DFT results

- InAs/AlAsSb (Sb fraction 0.6875) interface (substrate: AlAs0.3125Sb0.6875(110)): HSE06 + SOC electron barrier from InAs into AlAs0.3125Sb0.6875 1.168 eV, hole barrier from InAs into AlAs0.3125Sb0.6875 -0.015 eV, computed energy gap of InAs 0.348 eV, computed energy gap of AlAs0.3125Sb0.6875 1.502 eV
- Cd0.0625Mg0.9375Se0.5Te0.5/Hg0.3125Zn0.6875S0.0625Te0.9375 interface (substrate: GaSb(001)): HSE06 + SOC electron barrier from Cd0.0625Mg0.9375Se0.5Te0.5 into Hg0.3125Zn0.6875S0.0625Te0.9375 -0.641 eV, hole barrier from Cd0.0625Mg0.9375Se0.5Te0.5 into Hg0.3125Zn0.6875S0.0625Te0.9375 -1.060 eV, computed energy gap of Cd0.0625Mg0.9375Se0.5Te0.5 2.751 eV, computed energy gap of Hg0.3125Zn0.6875S0.0625Te0.9375 1.050 eV
- MgSSe (Se fraction 0.6875)/Hg0.4375Zn0.5625Se0.8125Te0.1875 interface (substrate: InP(001)): HSE06 + SOC electron barrier from MgS0.3125Se0.6875 into Hg0.4375Zn0.5625Se0.8125Te0.1875 -1.453 eV, hole barrier from MgS0.3125Se0.6875 into Hg0.4375Zn0.5625Se0.8125Te0.1875 -1.356 eV, computed energy gap of MgS0.3125Se0.6875 3.653 eV, computed energy gap of Hg0.4375Zn0.5625Se0.8125Te0.1875 0.844 eV
- ZnMgS (Zn fraction 0.5)/ZnMgS (Zn fraction 0.6875) interface (substrate: GaAs(001)): HSE06 + SOC electron barrier from Zn0.5Mg0.5S into Zn0.6875Mg0.3125S -0.138 eV, hole barrier from Zn0.5Mg0.5S into Zn0.6875Mg0.3125S -0.210 eV, computed energy gap of Zn0.5Mg0.5S 3.698 eV, computed energy gap of Zn0.6875Mg0.3125S 3.350 eV
- LaAlO3/Ba0.5Sr0.5GeO3 interface (substrate: LaAlO3(001)): a dielectric-dependent hybrid + SOC (remark: this method failed a lab check: barrier for electrons) electron barrier from LaAlO3 into Ba0.5Sr0.5GeO3 -3.679 eV
- AlPSb (Sb fraction 0.375)/ZnMgSe (Zn fraction 0.9375) interface (substrate: Ge(110)): HSE06 + SOC (remark: this method failed a lab check: barrier for electrons) electron barrier from AlP0.625Sb0.375 into Zn0.9375Mg0.0625Se 0.040 eV
- Sr0.5Ca0.5ZrO3/PbSnO3 on PbHfO3(001): a dielectric-dependent hybrid + SOC (remark: this method failed a lab check: barrier for electrons) electron barrier from Sr0.5Ca0.5ZrO3 into PbSnO3 -1.959 eV
- In0.875Al0.0625Ga0.0625As0.9375Sb0.0625/AlAs0.0625Sb0.9375 on GaSb(110): HSE06 + SOC electron barrier from In0.875Al0.0625Ga0.0625As0.9375Sb0.0625 into AlAs0.0625Sb0.9375 1.369 eV, hole barrier from In0.875Al0.0625Ga0.0625As0.9375Sb0.0625 into AlAs0.0625Sb0.9375 -0.126 eV, computed energy gap of In0.875Al0.0625Ga0.0625As0.9375Sb0.0625 0.238 eV, computed energy gap of AlAs0.0625Sb0.9375 1.481 eV